Calculations on Sr2Au3Sn [#25] with r²SCAN yield a nearest-neighbour bond length d(Au–Sn) of 2.71 Å, a shortest Au–Au bond length of 2.81 Å and a nearest-neighbour bond length d(Sr–Au) of 3.28 Å.
Calculations on LiMn2Cr3O8 [R3m] with r2SCAN+U yield a nearest-neighbour bond length d(Mn–O) of 1.91 Å, a nearest-neighbour bond length d(Li–O) of 1.92 Å and a nearest-neighbour bond length d(Cr–O) of 1.97 Å.
With r²SCAN, we obtain for NaInOSe [#26] a nearest-neighbour bond length d(In–O) of 2.05 Å, a nearest-neighbour bond length d(Na–O) of 2.39 Å and a nearest-neighbour bond length d(In–Se) of 2.58 Å.
Calculations on Ba2Pd4AuGa3 [#115] with r²SCAN yield a nearest-neighbour bond length d(Pd–Ga) of 2.55 Å, a nearest-neighbour bond length d(Pd–Au) of 2.72 Å and a nearest-neighbour bond length d(Ba–Pd) of 3.40 Å.
With r2SCAN+rVV10, we obtain for BaZnMnSe3 [Cmcm] a nearest-neighbour bond length d(Zn–Se) of 2.42 Å, a nearest-neighbour bond length d(Mn–Se) of 2.74 Å and a nearest-neighbour bond length d(Ba–Se) of 3.28 Å.
With r²SCAN, we obtain for LaMnN3 [#63] a shortest N–N bond length of 1.27 Å, a nearest-neighbour bond length d(Mn–N) of 1.82 Å and a nearest-neighbour bond length d(La–N) of 2.57 Å.
With r²SCAN, we obtain for MoNi2Pt [#62] a nearest-neighbour bond length d(Mo–Ni) of 2.47 Å and a nearest-neighbour bond length d(Ni–Pt) of 2.57 Å.
With r²SCAN, we obtain for Sc2Co7 [#12] a shortest Co–Co bond length of 2.34 Å and a nearest-neighbour bond length d(Sc–Co) of 2.76 Å.
With r²SCAN, we obtain for FeCo2ZnC [#12] a nearest-neighbour bond length d(Co–C) of 1.89 Å, a nearest-neighbour bond length d(Fe–C) of 1.90 Å and a nearest-neighbour bond length d(Co–Zn) of 2.62 Å.
With r2SCAN+U, we obtain for Tl2WF7 [#9] a nearest-neighbour bond length d(W–F) of 1.94 Å and a nearest-neighbour bond length d(Tl–F) of 2.72 Å.
Calculations on AlP3N3Cl9 [#31] with r2SCAN+rVV10 yield a nearest-neighbour bond length d(P–N) of 1.56 Å, a nearest-neighbour bond length d(Al–N) of 1.97 Å, a nearest-neighbour bond length d(P–Cl) of 1.97 Å and a nearest-neighbour bond length d(Al–Cl) of 2.12 Å.
Calculations on C7H7ClN2O3 [#15] with r2SCAN+rVV10 yield a nearest-neighbour bond length d(H–Cl) of 1.92 Å.